the gas-phase protolysis Ru(EtCp)2 + HI → Ru(EtCp)I + EtCpH, EtCpH: 1-ethylcyclopentadiene by PBE0-D3(BJ)//ωB97X-D3(BJ) (remark: the same calculation in ωB97M-V missed its lab check on transition metals' reaction enthalpies) -> ΔH of reaction at 298 K 165.3 kJ/mol
gaseous SiMeF3⁺, doublet, cation of: trifluoro(methyl)silane by ωB97X-D3(BJ) -> Si partial atomic charge (Hirshfeld) 0.83 e, Hirshfeld (stockholder) charge of the coordinated methyl group 0.45 e, partial charge per F atom (Hirshfeld) -0.09 e, Si Hirshfeld spin population 0.20, methyl Hirshfeld spin population 0.66, Hirshfeld spin population on each F atom 0.05
D022 Al3Nb(112) / 2.4 O atoms per nm² / D022 Al3Nb(112) junction, bottom-to-top order, close-packed directions parallel, both leads aligned by r²SCAN (remark: an idealized interface) -> Bader charge of interlayer O, averaged over atoms -1.80 e, closest O-Al approach 1.81 Å, closest O-Nb approach 2.11 Å
aqueous-phase reaction between HF and Si(OH)(CH₂SiH₃)₃ forming SiH₃(CH₃) and SiF(OH)(CH₂SiH₃)₂, purely implicit solvation in pure water, undissociated molecules at 1 M by DLPNO-CCSD(T)/CBS//B3LYP-D4 plus ωB97M-V/SMD solvation (remark: checked against only a few measurements; the continuum hydrates HF too weakly) -> ΔG at 25 °C -136.3 kJ/mol
wurtzite GaN (space group P63mc), Ge on N's site, charge 0, spin 1/2, about C1 symmetry, nucleus: Ga with 4 N at 1.93 to 1.95 Å, 4.94 Å from the atom with the most spin by PBEsol on HSE06 geometries -> nuclear quadrupole coupling constant (NQCC) of gallium-69 -3.86 MHz, integrated spin magnetization in the atom's Voronoi volume 0.007 electrons
amorphous InGaZnO₄, O atom (bonded to 1 In, 1 Ga and 2 Zn; 2.74 Å from the defect) at an O vacancy (charge +2; the missing O was bonded to 1 In and 3 Zn; nearest metals Zn at 2.0 Å, Zn at 2.1 Å, In at 2.3 Å, Zn at 2.6 Å and In at 3.2 Å) by HSE06 on r2SCAN geometries (remark: such values missed their lab check; a learned potential made the glass) -> C_Q(¹⁷O) -1.93 MHz
Co(0001) with a quarter monolayer of I by RPBE (remark: the added element's arrangement is assumed) -> vacuum work function 4.38 eV
Pca2_1 HfO₂ (101) slab in vacuum (8 cation layers), polar axis ∥ c, H₂O adsorbed on both sides (1 per side per 36 Å² cell), the positive side losing 1 H⁺ per cell to the negative side by r2SCAN on r2SCAN+rVV10 geometries (remark: not checked against measurements; sensitive to the arrangement of H) -> vacuum-level shift on going from the negatively to the positively polarised face -0.27 eV
aqueous conversion of [TeCl4(H2O)2] (octahedral, singlet) to [TeCl4(H2O)] (square pyramidal, singlet), water in the balanced reaction taken as liquid by ωB97M-V/SMD//B3LYP-D4 with 12 explicit outer waters and a learned potential's vibrations (remark: not checked against measurements; unsure by about 10 kJ/mol) -> change in standard Gibbs free energy at 25 °C 5.0 kJ/mol
Sn-substituted anatase TiO₂ (6 Sn on Ti sites per 8 formula units), single SQS, relaxed to zero stress, space group C2/m, ideal anatase axes with a ≤ b, single domain at 0 K and constant strain by GGA-PBEsol (remark: the same calculation in r2SCAN+rVV10 missed its lab check) -> avg. static dielectric constant κ 13.8, static relative permittivity along the a axis 14.7, static permittivity in the b direction 15.5, static relative permittivity along the c axis 11.3
Ta (space group Im-3m), Ca on Ta's site at the coherent twin boundary on (112), after sliding sideways from the ideal structure by r²SCAN (remark: not checked against measurements; the reference site may not be converged) -> segregation energy at the site closest to the fault plane (negative = bound) -0.234 eV
NiAs-type CuSn, structure optimized with r2SCAN by LAK -> areal ballistic conductance for transport normal to the (0001) plane 0.779 ×10¹⁵ S/m², areal ballistic conductance for transport normal to the (10-10) plane 0.810 ×10¹⁵ S/m², areal ballistic conductance for transport normal to the (11-20) plane 0.809 ×10¹⁵ S/m², areal ballistic conductance for transport normal to the (10-11) plane 0.783 ×10¹⁵ S/m²
Cu2O(100) with 5.6 bridging OH per nm² (a model of copper's native oxide), reaction O-H* + MoOF4 → O-MoF4(OH)*, 1.43 nm² cell by r2SCAN+rVV10 (remark: not checked against measurements) -> ΔE, separated reactants → adsorbed products, annealed surface -1.41 eV
Σ5 (11 7 0)/(13 1 0)[001] asymmetric tilt grain boundary in bcc Mo by r²SCAN (remark: not checked against measurements) -> W_sep (work of separation) 4.71 J/m^2
aluminum (space group Fm-3m, cubic), N-O interstitial pair, 108-site supercell, N–O distance 3.24 Å, no shared host neighbors, N coordinated by 4 Al and O by 4 Al by r²SCAN (remark: not checked against measurements; the interaction reaches far, so further shells and periodic images may matter) -> binding energy (positive for attraction) 0.100 eV
pristine C54 TiSi₂(001), surface Ti atom (bonded to 6 Si, and to O of the adsorbate; 0.2 Å below the adsorbate-free surface's top heavy atom) beside reacted O2 (split into 2 × O (on Si and Ti)), areal coverage of 0.64 per square nanometer by RPBE ΔSCF on r2SCAN+rVV10 geometries (remark: its lab check passed, but had no case like this; the thin slab distorts; the surface is metastable, as it has a lower form; other products may be lower) -> titanium 2p3/2 core-electron binding energy shift (ΔCEBE) from the same level in the substrate 0.20 eV